Relaxed structures from a DFT study of the aqueous equilibrium [MoO(OH)3(H2O)] + C2H8O7P2 ⇌ [MoO(C2H6O7P2)(OH)(H2O)2] + H2O; ligand, in any protonation state: 1-hydroxyethane-1,1-diphosphonate

They can include metastable forms and fragments. Learned potentials proposed many of the starting structures.

A dissolved species (2 C, 11 H, 1 Mo, 11 O and 2 P atoms, doublet), relaxed in B3LYP-D4 in a continuum of water:
27
pbc="F F F"
Mo -1.151 0.755 -1.636
O 0.762 0.203 -1.541
P 1.908 0.501 -0.516
O 1.757 2.029 -0.122
O 3.264 0.172 -1.006
C 1.474 -0.419 1.052
C 2.395 -1.621 1.254
O 1.637 0.455 2.174
P -0.294 -0.985 1.03
O -1.14 0.15 0.433
O -0.672 -1.165 2.566
O -0.482 -2.298 0.334
H 2.329 -2.312 0.404
H 3.433 -1.275 1.352
H 2.111 -2.161 2.169
O -1.588 -1.38 -1.856
O -1.495 0.95 -3.265
O -0.603 2.525 -1.047
O -3.17 1.201 -1.039
H 1.354 1.354 1.934
H -0.39 -0.429 3.14
H -2.529 -1.605 -1.956
H -1.237 -1.913 -1.079
H 0.858 2.411 -0.387
H -1.274 3.098 -0.637
H -3.876 0.862 -1.619
H -3.38 0.897 -0.137

A dissolved species (2 C, 9 H, 1 Mo, 10 O and 2 P atoms, doublet), relaxed in B3LYP-D4 in a continuum of water:
24
pbc="F F F"
Mo 1.767 1.014 -0.823
O 1.313 -0.889 -0.435
P -0.013 -1.689 -0.503
O 0.356 -3.01 0.293
O -0.576 -1.922 -1.862
C -1.245 -0.748 0.501
C -0.737 -0.455 1.911
O -2.443 -1.515 0.615
P -1.579 0.832 -0.404
O -0.171 1.437 -0.686
O -2.191 0.374 -1.802
O -2.512 1.75 0.284
H -0.514 -1.398 2.429
H 0.174 0.157 1.883
H -1.51 0.086 2.475
O 1.988 3.078 -0.413
O 2.328 0.953 -2.392
O 3.178 0.841 0.452
H -2.805 -1.723 -0.263
H -1.714 -0.401 -2.186
H 2.655 3.378 0.231
H -0.298 -3.729 0.228
H 3.353 -0.06 0.777
H 1.195 3.636 -0.31

A dissolved species (2 C, 13 H, 1 Mo, 12 O and 2 P atoms, doublet), relaxed in B3LYP-D4 in a continuum of water:
30
pbc="F F F"
Mo 0.895 -2.038 1.478
O 1.514 0.402 -1.605
P 0.944 1.85 -1.251
O 1.932 2.631 -0.491
O 0.599 2.54 -2.635
C -0.662 1.618 -0.375
C -1.486 2.907 -0.424
O -1.315 0.556 -1.084
P -0.354 1.105 1.384
O -0.005 2.277 2.223
O -1.716 0.417 1.823
O 0.705 -0.014 1.312
H -0.93 3.748 0.01
H -1.747 3.146 -1.464
H -2.416 2.771 0.151
O -0.912 -2.041 2.223
O 0.704 -3.91 1.007
O 1.92 -2.095 2.811
O -0.273 -1.918 -0.618
O 2.435 -1.736 -0.008
H 1.004 -0.122 -2.251
H -0.061 2.096 -3.2
H -2.259 0.547 -0.848
H -1.605 -0.574 1.981
H -1.417 -2.87 2.168
H 1.324 -4.259 0.344
H -0.989 -2.571 -0.647
H -0.691 -1.049 -0.828
H 2.602 -2.472 -0.624
H 2.256 -0.94 -0.562

A dissolved species (2 C, 11 H, 1 Mo, 11 O and 2 P atoms, doublet), relaxed in B3LYP-D4 in a continuum of water:
27
pbc="F F F"
Mo -0.081 -0.899 1.694
O 0.112 -1.591 -0.107
P -0.141 -1.055 -1.595
O -1.613 -0.688 -1.693
O 0.434 -2.027 -2.566
C 0.737 0.609 -1.674
C 1.591 0.725 -2.94
O -0.254 1.647 -1.654
P 1.772 0.909 -0.186
O 0.825 0.724 1.058
O 2.109 2.466 -0.199
O 3.028 0.128 -0.148
H 0.959 0.572 -3.826
H 2.394 -0.023 -2.947
H 2.04 1.728 -2.998
O -1.517 -2.473 2.172
O 1.068 -1.732 2.568
O -0.826 0.289 3.29
O -2.072 -0.22 0.837
H -1.126 1.208 -1.692
H 1.332 3.055 -0.204
H -1.475 -2.863 3.063
H -2.446 -2.231 2.008
H -1.731 0.129 3.615
H -0.694 1.254 3.255
H -2.081 -0.332 -0.165
H -2.346 0.69 1.034

A dissolved species with 12 outer waters (2 C, 33 H, 1 Mo, 22 O and 2 P atoms, doublet), relaxed in B3LYP-D4 in a continuum of water:
60
pbc="F F F"
Mo 3.009 1.203 -0.84
O 2.497 -0.639 -0.19
P 1.147 -1.403 -0.202
O 1.34 -2.576 0.805
O 0.674 -1.824 -1.563
C -0.123 -0.254 0.512
C 0.325 0.369 1.835
O -1.329 -0.968 0.755
P -0.376 1.067 -0.752
O 1.05 1.45 -1.201
O -1.09 0.371 -1.994
O -1.19 2.227 -0.294
H 0.603 -0.425 2.544
H 1.184 1.04 1.704
H -0.508 0.947 2.257
O 2.924 3.238 -0.552
O 3.813 0.985 -2.286
O 4.289 1.227 0.587
H -1.536 -1.644 0.054
H -0.618 -0.454 -2.253
H 3.584 3.635 0.099
H 0.544 -3.246 0.908
H 4.488 0.365 1.037
H 2.011 3.684 -0.437
O -0.625 -4.161 1.081
H -1.18 -3.942 0.305
H -1.12 -3.755 1.838
O -1.867 -2.602 2.962
H -1.594 -1.899 2.335
H -2.851 -2.554 2.932
O -3.761 -0.912 -1.866
H -3.979 -0.664 -0.937
H -3.022 -0.317 -2.085
O -3.984 -0.189 0.833
H -3.016 -0.341 0.892
H -4.066 0.795 0.816
O -3.806 2.535 0.519
H -2.863 2.463 0.24
H -3.789 3.078 1.322
O -1.937 -2.854 -1.107
H -1.13 -2.66 -1.622
H -2.652 -2.295 -1.497
O 1.857 -1.153 -3.945
H 1.58 -1.837 -4.573
H 1.462 -1.426 -3.084
O 0.612 4.378 -0.251
H 0.563 4.846 0.597
H -0.088 3.686 -0.21
O -4.618 -2.117 2.71
H -4.51 -1.392 2.049
H -5.118 -2.805 2.246
O 4.818 3.822 1.154
H 4.519 4.121 2.028
H 4.848 2.838 1.209
O 4.644 -1.266 1.642
H 3.827 -1.51 1.171
H 4.422 -1.349 2.583
O 0.657 1.275 -4.573
H -0.032 1.372 -3.898
H 1.085 0.414 -4.352

A dissolved species with 12 outer waters (2 C, 33 H, 1 Mo, 22 O and 2 P atoms, doublet), relaxed in B3LYP-D4 in a continuum of water:
60
pbc="F F F"
Mo 3.267 0.774 -1.178
O 2.335 -0.994 -1.053
P 0.902 -1.563 -1.118
O 0.926 -2.843 -0.226
O 0.394 -1.789 -2.512
C -0.172 -0.295 -0.292
C 0.289 0.007 1.138
O -1.527 -0.731 -0.216
P -0.06 1.218 -1.351
O 1.442 1.6 -1.369
O -0.495 0.762 -2.807
O -0.956 2.329 -0.916
H 0.229 -0.911 1.737
H 1.318 0.383 1.176
H -0.374 0.761 1.583
O 3.787 2.631 -0.476
O 4.087 0.687 -2.632
O 4.334 0.113 0.27
H -1.849 -1.228 -1.024
H -0.191 -0.16 -3.018
H 4.466 2.668 0.264
H 0.101 -3.486 -0.356
H 4.1 -0.792 0.61
H 3.111 3.4 -0.375
O 5.585 2.232 1.405
H 5.289 1.304 1.244
H 5.296 2.441 2.307
O 2.138 4.563 -0.223
H 1.369 4.312 0.358
H 2.554 5.328 0.204
O 3.628 -2.351 1.279
H 2.763 -2.586 0.897
H 3.474 -2.315 2.236
O -3.569 2.031 -1.895
H -4.02 1.809 -1.064
H -2.64 2.182 -1.609
O -3.108 1.235 1.064
H -2.58 2.024 0.863
H -2.643 0.528 0.567
O -2.073 -4.727 1.903
H -2.244 -3.767 2.087
H -1.357 -4.981 2.505
O -0.028 3.779 1.202
H -0.433 3.237 0.483
H 0.221 3.134 1.882
O -1.073 -4.33 -0.577
H -1.473 -4.522 0.315
H -1.72 -3.775 -1.05
O -2.59 -2.098 2.004
H -2.639 -1.386 2.68
H -2.155 -1.675 1.233
O -3.844 -0.232 -3.449
H -3.711 0.591 -2.914
H -3.552 -0.001 -4.343
O -2.361 -2.186 -2.27
H -2.906 -1.526 -2.77
H -1.474 -2.167 -2.682
O -2.787 0.198 3.588
H -2.873 0.69 2.734
H -1.928 0.468 3.948

A dissolved species with 12 outer waters (2 C, 35 H, 1 Mo, 23 O and 2 P atoms, doublet), relaxed in B3LYP-D4 in a continuum of water:
63
pbc="F F F"
Mo 0.955 1.736 -2.066
O 2.776 1.252 -1.319
P 3.426 1.331 0.089
O 2.829 2.61 0.804
O 4.913 1.353 0.08
C 2.76 -0.108 1.056
C 3.781 -1.244 1.117
O 2.511 0.31 2.399
P 1.187 -0.737 0.286
O 0.366 0.466 -0.213
O 0.419 -1.454 1.463
O 1.484 -1.742 -0.794
H 4.079 -1.561 0.111
H 4.674 -0.903 1.66
H 3.352 -2.108 1.647
O 0.94 -0.208 -2.885
O 1.475 2.467 -3.478
O 0.903 3.206 -0.772
O -1.059 1.949 -2.305
H 1.99 1.13 2.401
H 0.095 -0.875 2.238
H 0.117 -0.615 -3.336
H 1.233 -0.892 -2.217
H 2.014 2.971 0.31
H 0.049 3.499 -0.414
H -1.59 2.679 -1.825
H -1.718 1.233 -2.573
O -3.238 2.068 0.966
H -3.119 1.144 0.635
H -4.056 2.079 1.484
O -0.604 -3.287 -1.877
H 0.129 -2.793 -1.447
H -1.352 -3.227 -1.241
O -2.524 3.677 -1.099
H -2.076 4.468 -0.763
H -2.846 3.187 -0.301
O -2.43 -0.263 -0.147
H -1.469 -0.067 -0.171
H -2.517 -1.238 -0.008
O -1.058 -1.486 -3.88
H -1.844 -0.972 -3.589
H -0.973 -2.214 -3.209
O -2.611 -1.735 3.897
H -1.951 -1.019 3.744
H -3.423 -1.425 3.469
O -0.523 -0.005 3.387
H -0.574 0.879 2.919
H 0.099 0.112 4.122
O -0.598 2.157 1.853
H -0.214 1.682 1.085
H -1.552 2.238 1.631
O -2.905 0.171 -2.725
H -3.774 0.54 -2.94
H -2.904 -0.042 -1.751
O -2.64 -2.977 0.005
H -3.507 -3.4 -0.078
H -2.249 -3.303 0.86
O 6.373 -0.334 -1.558
H 5.854 0.244 -0.954
H 6.84 -0.945 -0.968
O -1.34 -3.596 2.282
H -0.57 -3.069 1.997
H -1.814 -2.994 2.907

A dissolved species with 12 outer waters (2 C, 35 H, 1 Mo, 23 O and 2 P atoms, doublet), relaxed in B3LYP-D4 in a continuum of water:
63
pbc="F F F"
Mo -0.458 -0.385 -1.817
O 1.484 -0.925 -1.684
P 2.658 -0.467 -0.762
O 2.463 1.098 -0.57
O 4.01 -0.791 -1.277
C 2.358 -1.226 0.916
C 3.201 -2.495 1.067
O 2.786 -0.321 1.925
P 0.561 -1.665 1.119
O -0.272 -0.602 0.383
O 0.256 -1.637 2.658
O 0.286 -3.053 0.598
H 3.005 -3.206 0.255
H 4.265 -2.224 1.051
H 2.974 -2.983 2.026
O -0.948 -2.469 -1.613
O -0.715 -0.466 -3.47
O 0.133 1.458 -1.535
O -2.428 0.108 -1.329
H 2.248 0.505 1.96
H 0.478 -0.837 3.268
H -1.934 -2.637 -1.602
H -0.544 -2.868 -0.786
H 1.542 1.408 -0.883
H -0.499 2.141 -1.188
H -2.8 0.933 -1.78
H -2.741 0.12 -0.36
O -3.278 2.285 -2.481
H -2.842 2.394 -3.374
H -4.23 2.408 -2.614
O 1.522 2.075 2.536
H 2.135 2.656 2.03
H 0.63 2.141 2.123
O -1.602 3.336 -0.62
H -1.329 4.251 -0.782
H -2.324 3.138 -1.263
O -1.969 2.594 -4.784
H -2.079 1.834 -5.376
H -1.005 2.598 -4.546
O 0.786 0.203 4.343
H 1.133 0.982 3.847
H -0.024 0.512 4.778
O 0.651 2.575 -4.005
H 0.552 2.183 -3.106
H 1 3.466 -3.854
O 1.095 -4.01 4.145
H 0.817 -3.16 3.757
H 1.123 -4.606 3.363
O -1.037 1.74 1.588
H -1.252 2.372 0.869
H -0.698 0.939 1.126
O -3.289 0.192 1.121
H -2.64 0.823 1.508
H -4.147 0.643 1.162
O 1.103 -5.402 1.7
H 0.367 -6.025 1.611
H 0.793 -4.573 1.259
O 3.428 3.256 0.932
H 3.236 4.072 0.446
H 3.242 2.533 0.298
O -3.601 -2.535 -1.728
H -4.052 -2.84 -0.925
H -3.587 -1.562 -1.653
